DFT results

SnSi2CGe2(11-20) surface [P3m1, No. 156], 7.6 Å thick film by PBEsol => average nearest-neighbor distance ⟨d_NN⟩ 2.175 Å, distance between the top and bottom atomic planes of the slab 6.915 Å, shortest interatomic distance 1.784 Å